At the MACE-MPA-0 (machine-learned potential) level, Ti4NbCu3 (P4/mmm, #123) shows a C44 of 55.50 GPa and an isotropic Poisson ratio (VRH) of 0.401.
According to DFT-PBEsol, MoS3 (Imma, #74) (+1% isotropic strain within the (001) plane) has a calculated bandgap energy of 0.00 eV.
At the DFT-PBEsol level, Ga2AlInN2As2 (Pm) shows a heat of formation of -0.33 eV/atom.
At the DFT-PBEsol level, TiRuAl4 (Amm2, #38) (remark: without LO-TO splitting) shows an ω_max(Γ) of 390 cm-1.
According to DFT-HSE06, Ta4CN (I-4m2, #119) has a mean density of states in a window of roughly ±0.2 eV centred on EF of 0.610 states/eV per atom.
According to SevenNet-l3i5 (machine-learned potential), TaTi2MoCo2 (Fmm2) has a lowest optical phonon frequency at Γ (imaginary shown as negative) of 99.95 cm-1.
According to rev-vdW-DF2, TaSi2 (Cmcm, #63) has a mean density of states in a window of roughly ±0.2 eV centred on EF of 0.410 states/eV per atom.
According to TPSS, Ca2Al4SeS7 (Pm, #6) has a hole effective mass (harmonic mean over directions) of 0.759 m0.
According to DFT-HSE06, Y2GaC (R-3m, #166) has a mean density of states in a window of roughly ±0.2 eV centred on EF of 0.467 states/eV per atom and a Fermi velocity averaged over the Fermi surface of 3.941 10⁵ m/s.
At the optB88-vdW level, Sn2Se3 (R-3m, #166) shows a cell volume per atom of 26.7 Å3/atom.
At the HISS+SOC level, K2UO4 (I4/mmm, #139) shows a calculated bandgap energy of 4.18 eV.
At the SevenNet-0 (machine-learned potential) level, Co3Al (I4/mmm, #139) shows a cell volume per atom of 11.3 Å3/atom.
At the DFT-PBEsol level, SnGe4Si (Imm2) (at 4.5 GPa) (remark: doubtful: the gap is so narrow that the bands may be crossed or inverted) shows a calculated minimum direct band gap of 0.071 eV.
At the PET-OMat-S (machine-learned potential) level, CdZn2S2Te (P3m1, #156) shows a C44 of 19.04 GPa, an isotropic Poisson ratio (VRH) of 0.314, a polycrystalline longitudinal elastic wave velocity vl of 4.109 km s⁻¹, a transverse elastic wave velocity in the polycrystal of 2.139 km s⁻¹ and an elastic Debye temperature θD of 242.8 K.
According to PET-OMat-S (machine-learned potential), Ge3C (R3m, #160) has a cell volume per atom of 17.6 Å3/atom.
According to DFT-r2SCAN, MgCd2Te3 (Cmc21, #36) (in the unit cell of MgHg2Te3) has a calculated minimum direct band gap of 1.810 eV.
At the DFT-HSE06 level, AgCuZnSiTe4 (I-4, #82) shows a cell volume per atom of 28.5 Å3/atom.
At the WC level, ZnPt2In (Pmm2, #25) (in the unit cell of MgPt2In) shows a mean density of states in a window of roughly ±0.2 eV centred on EF of 0.294 states/eV per atom and a Fermi velocity averaged over the Fermi surface of 10.07 10⁵ m/s.
According to DFT-r2SCAN, Mg3Mn2HgSe6 (P3m1, #156) (in the unit cell of Mg3Mn2HgS6) has a largest on-site spin moment of 4.377 μ_B.
At the BLYP level, Ti3PtCo2 (P4/mmm, #123) shows a net spin moment of 0.19 μB/atom.
According to DFT-r2SCAN, Ba3FeBi2O9 (P-3m1, #164) ([11-20], [1-100] shear strain component = +2.25%) has an avg. NN distance rNN of 2.243 Å, a shortest Fe nearest-neighbour distance of 1.991 Å and a longest Fe bond length in the first coordination shell of 2.041 Å.
At the DFT-r2SCAN level, NiAs-type BaO (P63/mmc, #194) (remark: doubtful: two programs disagree under PBEsol) shows a mean linear expansion coefficient α at 300 K of 15.05 10⁻⁶/K. Measurements on BaO (cubic, Fm-3m) find a linear thermal expansion coefficient of 17.8 10⁻⁶/K.
According to r2SCAN+D3(BJ), GaB2P2Sb (P3m1, #156) has an electron band mass of 0.33 m0.
At the DFT-PBEsol level, TiNi4Al5 (P4/mmm, #123) shows a cell volume per atom of 12.5 Å3/atom.
According to DFT-HSE06, GeSi3 (P2/m) has a calculated minimum direct band gap of 1.180 eV.
At the SevenNet-l3i5 (machine-learned potential) level, InB3N4 (Cm, #8) (+1% isotropic strain within the (001) plane) shows a cell volume per atom of 9.2 Å3/atom.
According to MACE-MPA-0 (machine-learned potential), CsK3Au2As2 (Pm) has a B0 of 18 GPa.
At the DFT-r2SCAN level, B2NP (I-42d, #122) (at 3 GPa) shows a lowest optical phonon frequency at Γ (imaginary shown as negative) of 413.6 cm-1, a lattice thermal conductivity (κxx + κyy + κzz)/3 at 300 K of 201.9 W m⁻¹ K⁻¹, a κph(300 K) perpendicular to the c axis of 208.1 W m⁻¹ K⁻¹, a c-axis phonon thermal conductivity κph at T = 300 K of 189.4 W m⁻¹ K⁻¹ and an average κL at 300 K (isotopically pure) of 218.3 W m⁻¹ K⁻¹.
At the DFT-r2SCAN level, LaRu2GeP (I4mm, #107) (in the unit cell of SrRu2GeP) shows a mean density of states in a window of roughly ±0.2 eV centred on EF of 0.446 states/eV per atom, a directionally averaged bare plasma frequency of 3.797 eV, an ωp (basal plane) of 3.073 eV, an intraband plasma energy for polarisation parallel to the c axis of 4.936 eV, an orientation-averaged ρλ product of 17.78 10⁻¹⁶ Ω m² and a ρλ perpendicular to the c-axis of 24.22 10⁻¹⁶ Ω m².
At the DFT-PBEsol level, Na2Pb2S3 (C2/m, #12) (uniaxial strain ∥ [001]: +1.5%) shows a lowest optical phonon frequency at Γ (imaginary shown as negative) of 45.71 cm-1, a mean electronic dielectric constant ε∞ of 6.691 and a direction-averaged n(0) of 2.587.
According to HSEsol, HfAg5 (P4/mmm) has a mean density of states in a window of roughly ±0.2 eV centred on EF of 0.433 states/eV per atom.
At the BEEF-vdW level, MgLa4Cu (P4/mmm, #123) shows a cell volume per atom of 31.3 Å3/atom.